r2SCAN gives AuFeSi$_2$ (P2/c) a highest magnetic moment on any atom of 0.53 Bohr magnetons, a μ_0M_s of 0.00 T, a spin polarization ratio at the Fermi energy (absolute value) of 3 % and a lowest energy among non-FM spin configurations, referenced to FM of -5 meV per magnetic atom.

r²SCAN+rVV10 predicts that the (001) face of C$_{16}$TeS$_2$ (P1) has a surface formation energy of 0.13 J/m^2.

r2SCAN predicts that CaCuMgVSe4 (P1) has an average volume per atom of 21.3 Å3/atom.

r²SCAN+U gives VSc$_6$Cu$_5$O$_{13}$ (Pmm2) (remark: the magnetic order is undecided) a highest magnetic moment on any atom of 1.51 Bohr magnetons, a μ_0M_s of 0.07 T, a spin polarization ratio at the Fermi energy (absolute value) of 100 % and a lowest energy among non-FM spin configurations, referenced to FM of 1 meV per magnetic atom.

r²SCAN+U predicts that MnCdCu$_3$AsO$_6$ (C2) has a highest magnetic moment on any atom of 4.26 Bohr magnetons, a μ_0M_s of 0.00 T and a lowest energy among non-FM spin configurations, referenced to FM of -1 meV per magnetic atom.

r2SCAN predicts that CrSc$_3$C$_4$ (Immm) has a magnetization M of 0.00 Bohr magnetons per atom.

r2SCAN gives KNaNpO3 (Pmma) a highest magnetic moment on any atom of 2.26 Bohr magnetons, a μ_0M_s of 0.00 T, a spin polarization ratio at the Fermi energy (absolute value) of 0.00 % and a lowest energy among non-FM spin configurations, referenced to FM of -24 meV per magnetic atom.

r²SCAN+rVV10 predicts that Ni$_3$NbSe$_5$ (P2$_1$/m) has a mass density of 6.82 g/cm3, an E$_{hull}$ (compound itself excluded from the hull) of 33 meV atom⁻¹, a cohesive energy E$_c$ of 4.45 eV per atom and a density of states at the Fermi level of 0.32 per eV per atom.